Within r2SCAN meta-GGA, Ru replacing Al at the Σ = 11 (113)[1-10] symmetrical tilt grain boundary in Cu3Au-type Al3Sc (solute coverage of 0.9 nm⁻²) (remark: the solute's site lies off the boundary plane) is found to have a shortest Ru-Al distance of 2.68 Å, a shortest Ru-Sc distance of 2.90 Å, a Bader charge of the Ru solute of -2.55 e and an expansion normal to the boundary, relative to the clean one of -0.02 Å.